Crystal & Symmetry & System & Theory & Remark & Result \\
\hline
Hf$_6$CN$_5$ & C2/m, no. 12 & - & SCAN & - & electronic density of states near the Fermi level (within about 0.4 eV) 0.255 states/eV per atom \\
InCu$_3$O$_2$ & R-3m, no. 166 & $\mathrm{O_{i}}$ (q = 0), 24-atom cell & DFT-PBE & - & electronic density of states near the Fermi level (within about 0.4 eV) 0.213 states/eV per atom \\
HfPtSe$_2$Te$_2$ & - & $\mathrm{Te_{Se}}$ (q = 0) (next to 1 Hf and 2 Pt) in a sheet, 36-atom cell & r2SCAN+D3(BJ)-ATM & - & electronic density of states near the Fermi level (within about 0.4 eV) 0.204 states/eV per atom \\
Nb3Cr3Ga2 & R32 & - & vdW-DF & doubtful & electronic density of states near the Fermi level (within about 0.4 eV) 1.048 states/eV per atom \\
CoNb$_3$S$_6$ & P6$_3$22, no. 182 & - & LAK & - & electronic density of states near the Fermi level (within about 0.4 eV) 0.308 states/eV per atom \\
AlB2-type HfB$_2$ & P6/mmm, no. 191 & $\mathrm{Se_{B}}$, 1 in 16 & DFT-r2SCAN & - & electronic density of states near the Fermi level (within about 0.4 eV) 0.231 states/eV per atom \\
HfZr$_2$CN$_2$ & P-3m1, no. 164 & $\mathrm{N_{C}}$ (q = 0), 24-atom cell & DFT-PBE & - & electronic density of states near the Fermi level (within about 0.4 eV) 0.299 states/eV per atom \\
cubic Laves phase HfV$_2$ & - & $\mathrm{W_{V}}$, 1 in 16 & DFT-PBE & doubtful & electronic density of states near the Fermi level (within about 0.4 eV) 1.755 states/eV per atom \\
orthorhombic Co$_2$C & Pnnm, no. 58 & under +3.6% of biaxial strain in the (001) plane & DFT-PBEsol & doubtful & electronic density of states near the Fermi level (within about 0.4 eV) 1.049 states/eV per atom \\
trigonal WVS3Se & P3m1, No. 156 & - & DFT-r2SCAN & - & electronic density of states near the Fermi level (within about 0.4 eV) 0.208 states/eV per atom; degree of spin polarisation around E$_F$ -38.58 %; max. atomic spin moment m$_s$ 0.844 μ_B \\
epsilon-AuSn$_2$ & - & - & DFT (LDA) & - & electronic density of states near the Fermi level (within about 0.4 eV) 0.398 states/eV per atom \\
HfZrN2 & Pm & O substituting for N (site 1 of 6), 1 in 12 & DFT-r2SCAN & - & electronic density of states near the Fermi level (within about 0.4 eV) 0.309 states/eV per atom \\
YPtGa$_3$ & I-4m2, no. 119 & $\mathrm{V_{Ga}}$ (q = 0) (4-fold site), 25-atom cell & r2SCAN+D3(BJ)-ATM & - & electronic density of states near the Fermi level (within about 0.4 eV) 0.435 states/eV per atom \\
NiAl$_2$ & P-3m1, no. 164 & $\mathrm{Sn_{Al}}$, 1 in 18 & DFT-r2SCAN & - & electronic density of states near the Fermi level (within about 0.4 eV) 0.407 states/eV per atom \\
Hf$_2$Nb$_3$WN$_6$ & P3m1, no. 156 & $\mathrm{V_{W}}$ (q = 0), 48-atom cell & DFT-PBE & - & electronic density of states near the Fermi level (within about 0.4 eV) 0.315 states/eV per atom \\
Si2CGe & P3m1 & B substituting for C (site 2 of 2), 12.5% B & DFT (LDA) & - & electronic density of states near the Fermi level (within about 0.4 eV) 0.120 states/eV per atom \\
rock salt SnC & - & - & PBE+D3 & doubtful & electronic density of states near the Fermi level (within about 0.4 eV) 0.377 states/eV per atom \\
Pt$_6$GaSn & P4/mmm, no. 123 & $\mathrm{Sb_{Sn}}$, 1 in 4 & optB88-vdW & doubtful & electronic density of states near the Fermi level (within about 0.4 eV) 0.424 states/eV per atom \\
ordered Hf$_{0.5}$Zr$_{0.5}$C & R-3m, no. 166 & $\mathrm{V_{Zr}}$ (q = 0), 28-atom cell & DFT-PBE & - & electronic density of states near the Fermi level (within about 0.4 eV) 0.302 states/eV per atom \\
LiBeIrCu & F-43m, no. 216 & - & DFT-PBE & - & electronic density of states near the Fermi level (within about 0.4 eV) 0.261 states/eV per atom \\
TaSn$_2$GeO$_8$ & I-42m, no. 121 & - & DFT-PBE & - & electronic density of states near the Fermi level (within about 0.4 eV) 0.189 states/eV per atom \\
CoAgCu$_2$Al$_6$ & P3m1, no. 156 & $\mathrm{V_{Al}}$ (q = 0) (next to 1 Ag, 6 Al, 1 Co and 3 Cu), 30-atom cell & revPBE & - & electronic density of states near the Fermi level (within about 0.4 eV) 0.265 states/eV per atom \\
In$_2$AsN & P-4m2, no. 115 & - & DFT-r2SCAN & doubtful & electronic density of states near the Fermi level (within about 0.4 eV) 0.113 states/eV per atom \\
bcc Ta & - & $\mathrm{Mn_{Ta}}$, 12.5% Mn & DFT-r2SCAN & - & electronic density of states near the Fermi level (within about 0.4 eV) 1.135 states/eV per atom \\